Simulation summary

Task: estimate the HSE06 hybrid DFT result for the point defect $\mathrm{Sn_{Ta}}$ in M'-GdO$_{4}$Ta (on 1 of 4 sublattice sites) (remark: doubtful: it includes the strain energy of another functional's geometry).
Answer: substitutional energy 7.83 eV

Q: What does HSE06 hybrid DFT give for the point defect $\mathrm{Sb_{Te}}$ (next to 1 Ag, 1 Cu and 2 In) in Ag$_{3}$CuIn$_{4}$Te$_{8}$ [P$\bar{4}$, tetragonal] (on 1 of 16 sublattice sites)?
A: The substitutional energy is 1.41 eV.

Q: What does DFT (PBEsol) give for the point defect $\mathrm{Si_{B}}$ (next to 3 As and 1 P) in AsB$_{3}$In$_{3}$P$_{5}$ [P3m1, trigonal] (on 1 of 9 sublattice sites)?
A: The substitutional energy is -0.37 eV.

Task: estimate the r2SCAN meta-GGA result for the point defect $\mathrm{Cl_{Te}}$ in AsSn$_{3}$Te$_{2}$ [P$\bar{1}$, triclinic] (on 1 of 12 sublattice sites) (remark: doubtful: it includes the strain energy of another functional's geometry).
Answer: substitutional energy -0.95 eV

Task: estimate the r2SCAN meta-GGA result for the point defect $\mathrm{Zn_{Mg}}$ in LaMgSn$_{2}$ [I$\bar{4}$2m, tetragonal] (on 1 of 8 sublattice sites).
Answer: substitutional energy 0.61 eV

Q: What does DFT (PBEsol) give for the point defect $\mathrm{Be_{Pt}}$ in Cr3Si-type Nb$_{3}$Pt (on 1 of 8 sublattice sites)?
A: The substitutional energy is 1.56 eV.

Q: What does vdW-DF2 give for a vanadium-for-molybdenum substitution in Al$_{12}$Mo [Im$\bar{3}$, cubic] (on 1 of 4 sublattice sites) (remark: doubtful: it includes the strain energy of another functional's geometry)?
A: The substitutional energy is 0.46 eV.

Task: estimate the SOGGA11 result for the point defect $\mathrm{Mo_{V}}$ (site 3 of 3) in Al$_{2}$C$_{2}$HfV$_{3}$ [P3m1, trigonal] (on 1 of 12 sublattice sites).
Answer: substitutional energy 0.41 eV